crystal  space group  theory  result
ordered Hf$_{0.75}$Zr$_{0.25}$N  #221  PET-OMat-S (machine-learned potential)  shear modulus (Hill average) 133.8 GPa; Young's modulus (Hill average) 340.9 GPa; highest zone-centre vibration of the computed cell 497.1 cm⁻¹; energy of mixing from HfN and ZrN in the Fm-3m structure 1.205 meV/atom; Poisson's ratio (Hill average) 0.274; longitudinal speed of sound in a polycrystal 5.976 km/s
NaLiTaNbO$_{6}$  #5  SevenNet-l3i5 (machine-learned potential)  shear modulus (Hill average) 21.37 GPa; Young's modulus (Hill average) 57.80 GPa; highest zone-centre vibration of the computed cell 727.6 cm⁻¹; Poisson's ratio (Hill average) 0.352; longitudinal speed of sound in a polycrystal 4.362 km/s; transverse speed of sound in a polycrystal 2.083 km/s
TaMoN$_{2}$  #44  MACE-MPA-0 (machine-learned potential)  shear modulus (Hill average) 165.7 GPa; Young's modulus (Hill average) 435.9 GPa
W$_{2}$MoS$_{3}$Se$_{3}$  #8  PET-OMAD-S+D3(BJ) (machine-learned potential)  shear modulus (Hill average) 48.64 GPa; Young's modulus (Hill average) 119.8 GPa; Poisson's ratio (Hill average) 0.231